According to r²SCAN on HSE06 geometries, O(i) in B1 MgO (charge +1, spin 1/2, about C2h symmetry, nucleus: Mg with 6 O at 1.94 to 2.17 Å, 1.95 Å from the atom with the most spin, mean of 4 alike) (remark: the isotropic part lacks core polarization) has an isotropic part of the ²⁵Mg hyperfine tensor of 1.29 MHz and a ²⁵Mg axial hyperfine parameter b (A∥ = a + 2b) of -0.23 MHz.